formula & case & method & remark & initial-state O 1s binding-energy shift (relative to its element's mean in the defect-free film) [eV] & initial-state O 1s binding-energy shift (relative to the same atom without the defect) [eV] \\
\hline
amorphous form of InGaZnO4 & O atom (bonded to 2 Ga and 1 Zn; 2.69 Å from the defect) at interstitial H (charge -1; as H on metal; nearest metals Ga at 1.6 Å, Zn at 2.0 Å, Ga at 2.8 Å, In at 3.0 Å and Ga at 3.3 Å) & DFT (r2SCAN) & not checked against measurements; a learned potential made the glass; usually not the lowest form at this charge; includes a lasting rearrangement of the glass; without the cell's charged background, about 0.2 eV higher per unit of positive charge; with the core hole its sign may differ & 0.07 & -0.02 \\